With DFT-PBEsol, we obtain for a (100) slab of Pd₃Bi in Pmma, No. 51 (16.4 Å thin film) a workfunction of 4.64 eV.
Calculations on the (100) surface of InAl4PSb4 in I-4 (4.8 Å film) with HSEsol (remark: doubtful) yield a workfunction of 5.03 eV.
With DFT-HSE06, we obtain for the (110) surface of Nb3SiN in Cmcm (6.3 Å film) a workfunction of 3.82 eV.
Calculations on a (101̄0) slab of AuBi₂Sb in R3̄m, No. 166 (5.0 Å thin film) with HISS yield a workfunction of 3.98 eV.
With DFT-r2SCAN, we obtain for a (001) slab of LaIrAl₂ in Cmcm, No. 63 (3.7 Å thin film) a workfunction of 3.55 eV.
Calculations on a neutral vacancy on the S sublattice (v_S) (next to 1 Mo and 2 V) in a sheet of MoVS₄ (simulation box of 36 atoms) with DFT-r2SCAN yield a workfunction of 5.85 eV.
With HISS, we obtain for a thin (100)-oriented layer of Au₈Ag₃ (approximately 13 Å thick, {510} in cubic notation) a workfunction of 4.75 eV.
Calculations on a (100) slab of BaPt₂Zn₂ in I4/mmm, No. 139 (8.6 Å thin film) with DFT-r2SCAN yield a workfunction of 3.40 eV.